## Sr2AgGe2 (C2/m), neutral C interstitial, 30-atom cell, from the pure elements
DFT-PBEsol results
defect formation enthalpy ΔH_f: 2.0 eV

## ordered In0.5Al0.5P0.25As0.75 (Amm2), point defect Al_P[0], 32-atom cell, from the pure elements
MACE-MPA-0 (machine-learned potential) results
defect formation enthalpy ΔH_f: 2.1 eV

## CaYPt2 (P4/mmm), neutral Y-on-Pt antisite, 32-atom cell, from the pure elements
DFT-HSE06 results
remark: doubtful: it includes the strain energy of another functional's geometry
defect formation enthalpy ΔH_f: 3.2 eV

## CuGe4Pt3Y2 (P-4m2), point defect v_Pt[0] (4-fold site), 30-atom cell, from the pure elements
DFT-r2SCAN results
defect formation enthalpy ΔH_f: 2.0 eV

## GaAlAs2 (P3m1), neutral Al vacancy (site 2 of 3), 36-atom cell, from the pure elements
LAK results
remark: doubtful: it includes the strain energy of another functional's geometry
defect formation enthalpy ΔH_f: 4.4 eV

## HfO8Sn3 (P2), point defect v_O[0] (site 1 of 4), 24-atom cell, from the pure elements
DFT-PBEsol results
defect formation enthalpy ΔH_f: 4.1 eV

## GaMg14Nb (P-6m2), point defect O_i[0], 32-atom cell, from the pure elements
DFT-PBEsol results
defect formation enthalpy ΔH_f: -4.5 eV

## AlNbO4 (C2/c), neutral Nb-on-Al antisite, 24-atom cell, from the pure elements
DFT-r2SCAN results
defect formation enthalpy ΔH_f: 2.8 eV

## AgPt2Y5 (I4/mcm), point defect Y_Ag[0], 32-atom cell, from the pure elements
DFT-HSE06 results
remark: doubtful: it includes the strain energy of another functional's geometry
defect formation enthalpy ΔH_f: 1.8 eV

## Ba2ThCu2Se5 (C2/m), neutral Th interstitial, 30-atom cell, from the pure elements
DFT-r2SCAN results
defect formation enthalpy ΔH_f: 3.7 eV

## As4Ga6NSb (Cm), point defect H_i[0], 36-atom cell, from the pure elements
vdW-DF3-opt2 results
remark: doubtful: it includes the strain energy of another functional's geometry
defect formation enthalpy ΔH_f: -0.3 eV

## Na3BS3 (C2/c), neutral Na vacancy (site 1 of 2), 28-atom cell, from the pure elements
r2SCAN+rVV10 results
defect formation enthalpy ΔH_f: 3.3 eV

## Y2ScZr3N6 (C2/m), neutral N vacancy (site 2 of 2), 36-atom cell, from the pure elements
DFT-HSE06 results
remark: doubtful: it includes the strain energy of another functional's geometry
defect formation enthalpy ΔH_f: 3.8 eV

## Co2Hf2In5Zr2 (P2/m), point defect Co_Zr[0], 33-atom cell, from the pure elements
DFT-PBEsol results
defect formation enthalpy ΔH_f: 2.3 eV

## Ga6Al2P7Sb (P1), neutral P vacancy (site 5 of 7), 32-atom cell, from the pure elements
rev-vdW-DF2 results
remark: doubtful: it includes the strain energy of another functional's geometry
defect formation enthalpy ΔH_f: 3.0 eV

## Pb7SeTe6 (P-1), point defect v_Pb[0] (site 1 of 4), 28-atom cell, from the pure elements
DFT-r2SCAN results
remark: doubtful
defect formation enthalpy ΔH_f: 2.1 eV

## ordered Sn0.375Ge0.4375Si0.1875 (Pm), point defect v_Ge[0] (site 2 of 7), 32-atom cell, from the pure elements
MS1 results
remark: doubtful: it includes the strain energy of another functional's geometry
defect formation enthalpy ΔH_f: 1.9 eV

## La2PdSb2 (P63mc), point defect Pd_i[0], 40-atom cell, from the pure elements
mBEEF results
remark: doubtful: it includes the strain energy of another functional's geometry
defect formation enthalpy ΔH_f: -0.8 eV

## La2Pt4GeSi3 (P-4m2), neutral La-on-Pt antisite (site 1 of 3), 30-atom cell, from the pure elements
r2SCAN+SOC results
defect formation enthalpy ΔH_f: 2.6 eV

## La3O6Zn (Cmc21), point defect Zn_La[0] (site 1 of 2), 40-atom cell, from the pure elements
SevenNet-0 (machine-learned potential) results
defect formation enthalpy ΔH_f: 8.4 eV

## Ga3Al5P8 (R3m), neutral Al-on-P antisite (site 7 of 8), 48-atom cell, from the pure elements
WC results
remark: doubtful: it includes the strain energy of another functional's geometry
defect formation enthalpy ΔH_f: 4.0 eV

## BiCu2InSe4 (I-42m), point defect v_Se[0], 32-atom cell, from the pure elements
r2SCAN+SOC results
remark: doubtful: it includes the strain energy of another functional's geometry
defect formation enthalpy ΔH_f: 1.6 eV

## BaSb2Sn4 (R-3m), point defect v_Sn[0] (10-fold site), 28-atom cell, from the pure elements
DFT-HSE06 results
remark: doubtful: it includes the strain energy of another functional's geometry
defect formation enthalpy ΔH_f: -0.5 eV

## SrPbHf2O6 (Imm2), neutral O vacancy (site 1 of 3), 30-atom cell, from the pure elements
MACE-MPA-0 (machine-learned potential) results
defect formation enthalpy ΔH_f: 6.3 eV

## Br2PtSe2, point defect Se_Br[0] in a sheet, 20-atom cell, from the pure elements
r2SCAN+rVV10 results
remark: doubtful: it includes the strain energy of another functional's geometry
defect formation enthalpy ΔH_f: 1.6 eV

## ordered CdS0.75Te0.25 (P-4m2), point defect v_S[0] (site 1 of 2), 32-atom cell, from the pure elements
DFT-HSE06 results
remark: doubtful: it includes the strain energy of another functional's geometry
defect formation enthalpy ΔH_f: 3.0 eV

## ordered Ga0.5Al0.5P0.75As0.25 (Pm), point defect v_As[0], 32-atom cell, from the pure elements
r2SCAN+D4 results
remark: doubtful: it includes the strain energy of another functional's geometry
defect formation enthalpy ΔH_f: 4.1 eV

## MgScZr (P4/nmm), point defect Zr_Sc[0], 24-atom cell, from the pure elements
OFR2 results
remark: doubtful: it includes the strain energy of another functional's geometry
defect formation enthalpy ΔH_f: 0.1 eV

## La8Sn5Te (I-4), point defect Sn_La[0] (site 1 of 2), 28-atom cell, from the pure elements
r2SCAN+SOC results
remark: doubtful: it includes the strain energy of another functional's geometry
defect formation enthalpy ΔH_f: 1.3 eV

## GeSi15 (R3), neutral Si vacancy (site 1 of 7), 32-atom cell, Si-rich
DFT-PBEsol results
defect formation enthalpy ΔH_f: 1.6 eV

## AgHS (C2/m), point defect v_H[0], 24-atom cell, from the pure elements
DFT-r2SCAN results
defect formation enthalpy ΔH_f: 1.0 eV

## InPdTi6 (Pm-3), point defect v_In[0], 32-atom cell, from the pure elements
r2SCAN+SOC results
defect formation enthalpy ΔH_f: 3.5 eV